Simulation summary

Within rVV10, rhombohedral Li2TeI6 [R-3, No. 148] is found to have a bulk modulus of 17 GPa.

Within HISS+SOC, Cu2HgSiSe4 [I-42m] (-1.5% biaxial strain in the (001) plane) is found to have a calculated lowest direct bandgap of 1.576 eV, a strain-induced change in total energy of 2.726 meV per atom and an average in-plane stress (tensile positive) of -1.311 GPa.

Within GGA-PBEsol, tetragonal Sc2CuAgS4 [I-42m, No. 121] is found to have a Debye temperature (elastic) of 199.1 K.

Within HSEsol, CdSnSiO5 [C2/c] (-2.4% uniaxial strain along [001], other dimensions held) is found to have a calculated lowest direct bandgap of 4.236 eV.

Within PET-OMat-S (machine-learned potential), monoclinic NbLa2KO6 [C2/m, No. 12] is found to have an average volume per atom of 16.2 Å3/atom.

Within HSE, tetragonal Al3CoPt2 [P4/mmm, No. 123] (ε = +1.5% along [110], all other strain components zero) is found to have an electronic density of states near the Fermi level (within about 0.2 eV) of 0.239 states/eV per atom, a strain-induced change in total energy of 2.754 meV per atom and a uniaxial stress σ (positive in tension) of 4.490 GPa.

Ba2SrMgO [P4/mmm] was studied in SevenNet-0 (machine-learned potential), where its bulk modulus equals 33 GPa.

Within GGA-PBEsol, trigonal ordered LiSe0.75S0.25 [P3m1, No. 156] (under +3.6% shear between [0001] and [11-20]) is found to have a lowest optical-branch frequency at the BZ center (negative for an imaginary mode) of 16.35 cm-1.

tetragonal Ir2NbTiCa [I-4m2, No. 119] was studied in HSE, where its calculated Eg equals 0.00 eV.

thortveitite-type Sc2Ge2O7 [C2/m] (+1.5% biaxial strain in the (100) plane, other dimensions held) was studied in HSE (remark: without LO-TO splitting), where its top zone-centre optical mode equals 1017 cm-1.

Within r²SCAN, BaIn2TeSe3 [C2] (-1% biaxial strain in the (100) plane) is found to have an average volume per atom of 33.2 Å3/atom.

Within HLE17, monoclinic Zn2Sr3BaAs2Sb2 [Pm, No. 6] is found to have a calculated Eg of 1.07 eV.

Within r²SCAN, monoclinic SnCa2O4 [P21/m, No. 11] (at 4 GPa) is found to have a unit-cell parameter a of 5.879 Å, a length of lattice vector b of 5.828 Å, a unit-cell parameter c of 6.389 Å, a density of 4.194 g/cm3, a mean nearest-neighbor separation of 2.030 Å and an average distance from the Ca site to its 6 nearest neighbors of 2.397 Å.

Within PBEsol+U, tetragonal AlFeLa2O6 [I4/m, No. 87] (remark: not the ground state) is found to have a largest local magnetic moment (spin contribution) of 4.259 μ_B.

Within rev-vdW-DF2, tetragonal CdLi2SiSe4 [I-4, No. 82] (remark: without LO-TO splitting) is found to have a top zone-centre optical mode of 396 cm-1.

Within GGA-PBEsol, NaGaGeO4 [I-4] is found to have a Debye temperature (elastic) of 337.2 K.

LaScCu2O4 [P-3m1] (on the lattice of YScCu2O4) was studied in EV93, where its calculated Eg equals 2.37 eV.

tetragonal Mg2NaCsAs2 [P4mm, No. 99] was studied in GGA-PBEsol, where its C13 equals 12.04 GPa, its C33 equals 24.96 GPa, its C44 equals 5.41 GPa, its Voigt-Reuss-Hill Poisson ratio ν_VRH equals 0.269, its longitudinal acoustic velocity (polycrystalline average) equals 3.286 km s⁻¹ and its speed of sound (shear waves, polycrystal) equals 1.847 km s⁻¹.

Within r²SCAN, monoclinic GaSc2N3 [C2/m, No. 12] (remark: without LO-TO splitting) is found to have a top zone-centre optical mode of 706 cm-1.

tetragonal Pd3CaGe [P4mm, No. 99] was studied in r2SCAN+D3(BJ)-ATM, where its formation energy from the elements equals -0.70 eV per atom.

Within GGA-PBEsol, rhombohedral BSiPN4 [R3, No. 146] ((10-10) plane strained biaxially by +4.5%, remaining dimensions unchanged) is found to have a strain-induced change in total energy of 70.17 meV per atom and an average in-plane stress (tensile positive) of 19.33 GPa.

Within r²SCAN, hexagonal AuGe [P63/mmc, No. 194] is found to have a resistivity–mean free path product in the basal plane of 9.669 10⁻¹⁶ Ω m² and a bulk resistivity × MFP, c direction of 10.75 10⁻¹⁶ Ω m².

Within PET-MAD-S 1.6 (machine-learned potential), rhombohedral Zn4HgSTe4 [R3m, No. 160] is found to have a C44 of 19.91 GPa, a Voigt-Reuss-Hill Poisson ratio ν_VRH of 0.305, a longitudinal acoustic velocity (polycrystalline average) of 3.581 km s⁻¹, a speed of sound (shear waves, polycrystal) of 1.895 km s⁻¹ and a Debye temperature (elastic) of 207.8 K.

rhombohedral ZnHg2Cd2S5 [R3m, No. 160] ((0001) biaxial strain, ε = -1.5%) was studied in GGA-PBEsol, where its lowest optical-branch frequency at the BZ center (negative for an imaginary mode) equals 20.72 cm-1.